DFT results

When the band of the symmetric stretch of H bonded to two Ga (mixed with the antisymmetric stretch of H bonded to two Ga; one mode per cell) at the reacting site after the step H2(g) → H* + H* (at an adatom and the nearest rest atom (bare Ga and bare Ga)) on clean GaN(0001)-2×2 with Ga adatoms (1.0 nm² per periodic cell) is calculated with r²SCAN+rVV10 (remark: the product may have lower forms), the harmonic vibrational frequency is 1057 cm-1 and the harmonic frequency ω of the deuterated analog (D for H) is 748 cm-1.

When the reaction Mo(CO)6 → Mo(CO)5* + CO on amorphous Si2N2O with 1.7 NH2, 3.4 OH and 3.4 NH per nm² (1.18 nm² cell) is calculated with optB88-vdW//r²SCAN+rVV10 (remark: not checked against measurements; its edge-sharing tetrahedra may be unusually reactive; one patch of a glass that a learned potential made; the slab has a lower form), the reaction energy from the separated reactants to the adsorbed products is -0.01 eV, the ΔE, separated reactants → separated products is 0.19 eV and the energy required to desorb the gaseous product is 0.20 eV.